When a sodium(110) (Im-3m)/Co2MnAl(110) (Fm-3m) stack is calculated with r²SCAN+rVV10, the work of separation is 1.45 J/m², the shortest distance across is 2.78 Å and the contact potential is -1.80 eV.
When a TbMg(100) (Pm-3m)/gallium(001) (Cmce) stack is calculated with r²SCAN+rVV10, the work of separation is 2.74 J/m², the shortest distance across is 2.83 Å and the contact potential is -1.29 eV.
When a platinum disulfide (0001) (P-3m1)/germanium selenide (100) (Pnma) stack is calculated with r²SCAN+rVV10, the work of separation is 0.359 J/m², the shortest distance across is 3.20 Å and the interface dipole is 0.306 eV.
When Cmc21 Bi2GeO5(100) on Fm-3m CdO(100) is calculated with r²SCAN+rVV10, the work of separation is 1.29 J/m², the shortest distance across is 2.17 Å and the interface dipole is 0.251 eV.
We ran r²SCAN+rVV10 on P63/mmc La(0001) on Fm-3m DyH2(111) and found that its work of separation is 1.63 J/m², its shortest distance across is 2.41 Å and its contact potential is 0.449 eV.
When R-3m Sb(0001) on Pcca BiGaO3(001) is calculated with r²SCAN+rVV10 (remark: this method failed a lab check: work of separation), the work of separation is 0.373 J/m².
We ran r²SCAN+rVV10 on a Ge4As2Te7(0001) (R-3m)/copper indium diselenide (101) (I-42d) stack and found that its work of separation is 0.284 J/m², its shortest distance across is 2.57 Å and its interface dipole is -0.546 eV.
When an yttrium monoselenide (100) (Fm-3m)/InGaO3(11-20) (P63/mmc) stack is calculated with r²SCAN+rVV10 (remark: this method failed a lab check: work of separation), the work of separation is 2.24 J/m².
When a silver bromide (100) (Fm-3m)/scandium nitride (100) (Fm-3m) stack is calculated with r²SCAN+rVV10, the work of separation is 0.756 J/m², the shortest distance across is 2.24 Å and the interface dipole is 1.14 eV.
When a Ta3B2(110) (P4/mbm)/niobium nitride (100) (Fm-3m) stack is calculated with r²SCAN+rVV10, the work of separation is 3.60 J/m², the shortest distance across is 2.11 Å and the contact potential is 1.75 eV.
When Fm-3m TiN(100) on Pnnm Pd2B(010) is calculated with r²SCAN+rVV10, the work of separation is 1.56 J/m², the shortest distance across is 2.13 Å and the contact potential is -1.75 eV.
When a CaMg2Sb2(10-11) (P-3m1)/titanium dioxide (100) (P42/mnm) stack is calculated with r²SCAN+rVV10, the work of separation is 0.828 J/m², the shortest distance across is 1.99 Å and the interface dipole is -1.34 eV.
We ran r²SCAN+rVV10 on an aluminum arsenide (110) (F-43m)/lanthanum scandate (100) (Pnma) stack and found that its work of separation is 1.93 J/m², its shortest distance across is 1.78 Å and its interface dipole is 1.83 eV.
When a lanthanum fluorosulfide (001) (P4/nmm)/sodium chloride (100) (Fm-3m) stack is calculated with r²SCAN+rVV10, the work of separation is 0.638 J/m², the shortest distance across is 2.68 Å and the interface dipole is 1.40 eV.
We ran r²SCAN+rVV10 on a BaPdS2(110) (Cmcm)/sodium chloride (110) (Fm-3m) stack and found that its work of separation is 0.315 J/m², its shortest distance across is 2.92 Å and its interface dipole is -0.162 eV.
When a CuPN2(100) (I-42d)/KNdTe2(0001) (R-3m) stack is calculated with r²SCAN+rVV10, the work of separation is 0.434 J/m², the shortest distance across is 2.58 Å and the interface dipole is 3.19 eV.